Calculated properties

[r²SCAN] Pu2CrNaN4 [No. 63]: Fermi-level density of states g(E_F) in the presence of SOC = 0.42 per eV per atom
[r²SCAN] TaVP4 [Cm]: Fermi-level density of states g(E_F) in the presence of SOC = 0.05 per eV per atom, cohesive energy with SOC = 4.96 eV atom⁻¹
[r²SCAN] Ba2CaAu4Sn3 [P-4m2]: Fermi-level density of states g(E_F) in the presence of SOC = 0.40 per eV per atom
[r²SCAN] Au3Pd2Ca [No. 191]: Fermi-level density of states g(E_F) in the presence of SOC = 0.27 per eV per atom
[r²SCAN] Ir2Rh2Ni [No. 71]: Fermi-level density of states g(E_F) in the presence of SOC = 1.09 per eV per atom, cohesive energy with SOC = 5.58 eV atom⁻¹
[r²SCAN] PtCu2Sn8 [C2/m]: Fermi-level density of states g(E_F) in the presence of SOC = 0.30 per eV per atom
[r²SCAN] Fe2Pt [I41/amd]: Fermi-level density of states g(E_F) in the presence of SOC = 0.64 per eV per atom, cohesive energy with SOC = 5.00 eV atom⁻¹
[r²SCAN] ordered Pd3Te0.5Se0.5 [No. 38]: Fermi-level density of states g(E_F) in the presence of SOC = 0.46 per eV per atom
[r²SCAN] Ag2BiF6 [Pmn21]: Fermi-level density of states g(E_F) in the presence of SOC = 0.25 per eV per atom
[r²SCAN] In6Pt5La7Ge3 [No. 174]: Fermi-level density of states g(E_F) in the presence of SOC = 0.47 per eV per atom
[r²SCAN] BiIn2Pd6 [No. 189]: Fermi-level density of states g(E_F) in the presence of SOC = 0.36 per eV per atom
[r²SCAN] Al2VHf [No. 123]: Fermi-level density of states g(E_F) in the presence of SOC = 0.44 per eV per atom, cohesive energy with SOC = 4.79 eV atom⁻¹
[r²SCAN] RuAu2Zn5 [I4/mmm]: Fermi-level density of states g(E_F) in the presence of SOC = 0.32 per eV per atom
[r²SCAN] IrLaC2 [No. 38]: Fermi-level density of states g(E_F) in the presence of SOC = 0.15 per eV per atom, cohesive energy with SOC = 6.75 eV atom⁻¹
[r²SCAN] GaZn2Ir4Ti [No. 123]: Fermi-level density of states g(E_F) in the presence of SOC = 0.18 per eV per atom
[r2SCAN+U] PtPd2CuO6 [No. 65]: Fermi-level density of states g(E_F) in the presence of SOC = 0.15 per eV per atom